Simulation summary

| Compound | Theory | Binding energy of the lowest direct exciton [eV] | Energy of the lowest bright exciton [eV] | Refractive index at 589 nm with excitons |
|---|---|---|---|---|
| ReO3-type CaHfF6 | HSE06+BSE | 3.522 | 6.792 | 1.466 |